DFT results

At the ωB97X-D3(BJ) level, the reaction of GeH₄ with CH₃SH to form GeH₃SCH₃ and H₂ in the gas phase shows a Ge-S distance (new bond in the first product) of 2.20 Å, a Ge-S Mayer bond order (new bond in the first product) of 1.05, a Hirshfeld charge on the Ge in the first product of 0.27 e, a H-H distance (new bond in the second product) of 0.76 Å and a H-H Mayer bond order (new bond in the second product) of 1.00.